Crystal; Symmetry; Case; Method; Remark; Result
intermetallic NiPdAuZn3; I4/mmm; -0.75% biaxial strain in the (110) plane; HSE; -; volume 13.9 Å³/atom
rubidium iridium sulfide (RbIrS2); P63/mmc; -; GGA-PBEsol; -; volume 20.4 Å³/atom
Ga2Al2N3Sb; R3m; -; PET-MAD-S 1.6 (machine-learned potential); -; lowest optical phonon at the zone centre (negative if imaginary) 43.97 cm⁻¹
Al7PBi2Sb4; R3m; -; r2SCANh; -; calculated band gap 0.58 eV
Ga4Al3P2As5; R3m; -; PET-OMAD-S (machine-learned potential); -; lowest optical phonon at the zone centre (negative if imaginary) 36.41 cm⁻¹
NaAlTiSe4; I-4; -; GGA-PBEsol; -; "elastic constant C33 15.85 GPa; elastic constant C44 4.23 GPa; median energy of the optical transitions 3.805 eV; Poisson's ratio (Hill average) 0.372; longitudinal speed of sound in a polycrystal 2.475 km/s; transverse speed of sound in a polycrystal 1.118 km/s"
BaHfN2O8; P-3m1; -; GGA-PBEsol; -; formation energy -1.45 eV/atom
sodium titanium nitride (Na2TiN2); P-3m1; -; SevenNet-0 (machine-learned potential); doubtful: it relaxed to a cell whose proportions differ from the given one's by over 8%; formation energy -0.66 eV/atom